First-principles data

indium zinc oxide (amorphous, 1 In per 3 Zn), Zn atom (bonded to 5 O; to 4 O without the defect; 2.67 Å from the defect) at interstitial H (charge -1; as a hydroxyl; nearest metals Zn at 2.5 Å, In at 2.5 Å, Zn at 2.6 Å, In at 2.7 Å and Zn at 2.7 Å); HSE06 on r2SCAN geometries (remark: such values missed their lab check; a learned potential made the glass; it may ionize in a larger cell; metals trap two of the electrons, and in HSE06 such forms are almost never as stable as charge +1); nuclear quadrupole coupling constant C_Q of ⁶⁷Zn 26.5 MHz
gallium zinc oxide (amorphous, 1 Ga per 5 Zn), Zn atom (bonded to 4 O; 2.95 Å from the defect) at interstitial H (charge -1; as H on metal; nearest metals Zn at 1.7 Å, Zn at 1.8 Å, Zn at 2.9 Å, Zn at 3.0 Å and Ga at 3.1 Å); HSE06 on r2SCAN geometries (remark: such values missed their lab check; a learned potential made the glass; usually not the lowest form at this charge); nuclear quadrupole coupling constant C_Q of ⁶⁷Zn -22.1 MHz
amorphous In-Ga-Zn-O (In:Ga:Zn = 2:1:3), Zn atom (bonded to 4 O at 1.86 to 2.09 Å), pristine, quenched model 3; LAK on r2SCAN geometries (remark: such values missed their lab check; a learned potential made the glass); nuclear quadrupole coupling constant C_Q of ⁶⁷Zn -27.8 MHz
amorphous In-Ga-Zn oxide (In:Ga:Zn = 1:3:6), Zn atom (bonded to 4 O; 3.47 Å from the defect) (the lower in coupling of 2 such) at an O vacancy holding one H (charge -1; as H on metal; the missing O was bonded to 1 Ga and 3 Zn; nearest metals Zn at 1.5 Å, Ga at 1.7 Å, Zn at 2.0 Å, Zn at 2.3 Å and Ga at 3.5 Å); r2SCAN (remark: such values missed their lab check; a learned potential made the glass; metals trap two of the electrons, and in HSE06 such forms are almost never as stable as charge +1); nuclear quadrupole coupling constant C_Q of ⁶⁷Zn 16.1 MHz; electric field gradient asymmetry parameter 0.49